rev-vdW-DF2 gives trigonal C1 Hf4 N3 (10-10) [P-3m1] (13.6 Å slab) (remark: doubtful: it includes the strain energy of another functional's geometry) a surface energy γ of 2.70 J m⁻². r2SCAN+D3(BJ) predicts that a two-dimensional crystal of vanadium oxyphosphate has an electron affinity (EA) of 6.07 eV. MACE-MPA-0 (machine-learned potential) gives substitutional Te on the Mg site (TeMg) in wurtzite-stannite MgCu<sub>2</sub>SiS<sub>4</sub> (substitution level 1/4) a ΔE<sub>sub</sub> of 4.23 eV. r2SCAN gives the (10-10) surface of GdCuIn [P-62m] (6.4 Å film) a work function φ of 3.15 eV.